First-principles data

With r²SCAN, we obtain for the Ga vacancy at the As core of the Lomer edge dislocation in GaAs (F-43m) (Burgers vector 1/2⟨110⟩, line along ⟨110⟩, glide plane (001), core structure: 5/7 ring, one defect per 16.0 Å of line) (remark: this method missed its lab check in Si; includes the potential of a charged line, which depends on the cell; the crystal between the cell's cores is strongly sheared) an Eb to the dislocation (Eb > 0 attractive), EF − E_VBM = 0.24 eV of 1.91 eV and an Eb to the dislocation (Eb > 0 attractive), EF − E_VBM = 0.37 eV of 1.84 eV.
With r²SCAN, we obtain for substitutional Ta on the Si site at the 90° Shockley partial dislocation in cubic elemental silicon (No. 227) (Burgers vector 1/6⟨112⟩, line along ⟨110⟩, glide plane (111), core structure: glide set, with the single-period reconstruction, one defect per 15.4 Å of line) (remark: this method missed its lab check; the clean core has a lower form, which was corrected for) an Eb to the dislocation (Eb > 0 attractive), EF − E_VBM = 0.08 eV of 1.67 eV and an Eb to the dislocation (Eb > 0 attractive), EF − E_VBM = 0.59 eV of 1.82 eV.
Calculations on Ga on Si's site at the perfect screw dislocation in SiC (F-43m) (Burgers vector 1/2⟨110⟩, line along ⟨110⟩, core structure: glide set, reconstructed with a double period, one defect per 12.3 Å of line) with HSE06 on r2SCAN geometries (remark: the same calculation in r2SCAN missed its lab check in Si) yield an Eb to the dislocation (Eb > 0 attractive), EF − E_VBM = 0.49 eV of 1.77 eV and an Eb to the dislocation (Eb > 0 attractive), EF − E_VBM = 2.23 eV of 0.58 eV.
With dielectric-dependent r2SCAN hybrid on r2SCAN geometries, we obtain for Bi on P's site at the In core of the 90° Shockley partial in InP (F-43m) (Burgers vector 1/6⟨112⟩, line along ⟨110⟩, glide plane (111), core structure: glide set, with the double-period reconstruction, one defect per 16.7 Å of line) (remark: the same calculation in r2SCAN missed its lab check in Si; the core shifts or is rebuilt, so it depends on the defects' spacing; includes the potential of a charged line, which depends on the cell) a dislocation binding energy (positive = attractive), EF at 64% of the gap above the VBM, charge +2 at the core and 0 in the bulk of 0.75 eV.